First-principles data

| Formula | Space group | Case | Functional | V/N [Å³ per atom] |
|---|---|---|---|---|
| ordered Hf0.75Ti0.25Se2 | R-3m, rhombohedral | at 6 GPa | rev-vdW-DF2 | 21.8 |